Ca2CdI5Br in Cm
functional: r2SCAN+D3(BJ)
mean I–neighbor distance (3 nearest neighbors): 3.082 Å
mean Br–neighbor distance (3 nearest neighbors): 2.894 Å

Br5 I1 Li2 Te1 in Cm
functional: HSE06+D3
mean I–neighbor distance (3 nearest neighbors): 2.975 Å
mean Br–neighbor distance (3 nearest neighbors): 2.730 Å

Sn4AsIBr4 in Cm
functional: HSE06
mean I–neighbor distance (3 nearest neighbors): 3.149 Å
mean Br–neighbor distance (3 nearest neighbors): 3.028 Å

Ba4 Cl4 I1 Sb1 in Cm
functional: r2SCAN
mean I–neighbor distance (3 nearest neighbors): 3.632 Å
mean Cl–neighbor distance (3 nearest neighbors): 3.174 Å